At the GGA-PBEsol level, Al8Co4Rh3Ir (P4/mmm, No. 123) shows a ΔEf of -0.8 eV/atom.

At the HSE level, Cd5S2Se2Te (Cm, No. 8) shows a ΔEf of -0.7 eV/atom.

Experiment gives Ni3Ti (DO24, P63/mmc) a formation enthalpy of -140 kJ/mol. At the r²SCAN level, Ni3Ti (P63/mmc, No. 194) (remark: doubtful: it includes the strain energy of another functional's geometry) shows a ΔEf of -0.5 eV/atom.

At the PET-OMat-S (machine-learned potential) level, Co3Fe5B8 (Cm, No. 8) shows a ΔEf of -0.4 eV/atom.

According to r²SCAN+rVV10, In2SiS3 (P-1, No. 2) (remark: doubtful: it includes the strain energy of another functional's geometry) has a ΔEf of -0.6 eV/atom.

According to PET-OMAD-S+D3(BJ) (machine-learned potential), LiNa2PSe4 (I-4, No. 82) has a ΔEf of -0.7 eV/atom.

At the HSE level, Ti6O2N (P42/mnm, No. 136) shows a ΔEf of -1.7 eV/atom.

At the HSE level, Cd2Ge2PAs3 (C2, No. 5) shows a ΔEf of -0.2 eV/atom.

At the PBEsol+D3(BJ) level, H3GaNF3 (Aem2, No. 39) shows a ΔEf of -1.7 eV/atom.

According to SOGGA, V8N (P42/mnm, No. 136) (remark: doubtful: it includes the strain energy of another functional's geometry) has a ΔEf of -0.4 eV/atom.

According to PET-MAD-S 1.6 (machine-learned potential), CuPtZr4 (I422, No. 97) has a ΔEf of -0.5 eV/atom.

According to r²SCAN, Li2EuGeS4 (I-42m) has a ΔEf of -1.4 eV/atom.